Within r2SCAN, Zr6Ni16Al7 (space group Fm-3m) is found to have a shear modulus of 84 GPa and an elastic modulus (E) of 216 GPa.
Within r²SCAN+rVV10, pyrochlore samarium dititanate (remark: 4f moments left out) is found to have a net magnetization of 0.0 μB/atom.
SrSc8In23 (space group P4/mmm, no. 123) was studied in r2SCAN, where its average volume per atom equals 23 Å^3/atom.
HoPt2Si2 (space group P4/nmm, no. 129) was studied in r2SCAN, where its mass per unit volume equals 11.95 g/cm3, its decomposition energy (negative if stable) equals -58 meV/atom and its density of states at the Fermi energy equals 0.44 per eV per atom.
Within r²SCAN+rVV10, the (100) surface of HfIn (space group P4/mmm) is found to have a vacuum work function of 4.3 eV.
Within r2SCAN, SrNiGe(101) (space group Pnma, no. 62) (NSP calculation) is found to have a vacuum work function of 2.2 eV.
Within r²SCAN, of the electrons alone, at long wavelengths, Ca2SiB2O7 (space group P-421m) is found to have an optical birefringence of 0.003 and a refractive index of 1.730.
Within HSE06, Zn3Al2Te6 (space group R3, no. 146) is found to have a net magnetization of 0.0 μB/atom.